[DFT (PBEsol)] AlSb in F-43m, Ge on Al's site, charge -1, Ge relaxed off the site, like an interstitial beside a vacancy (remark: from a small supercell, whose images affect the defect strongly): Ge–Sb distance for the 3 nearest Sb atoms among the neighbors of Ge and of its initial site = 2.71 angstrom, longitudinal force constant between Ge and each of the 3 nearest Sb atoms neighboring it or its starting site = 4.8 eV/Å², Ge–Al distance for the 3 nearest Al atoms among the neighbors of Ge and of its initial site = 3.12 angstrom, longitudinal force constant between Ge and each of the 3 nearest Al atoms neighboring it or its starting site = 0.7 eV/Å², germanium–antimony separation for the 4th closest Sb in the combined coordination environment of Ge and its unrelaxed site = 4.04 angstrom, Ge–Sb bond-stretching force constant (4th closest Sb atom among the neighbours of Ge and of its original site) = 0.2 eV/Å²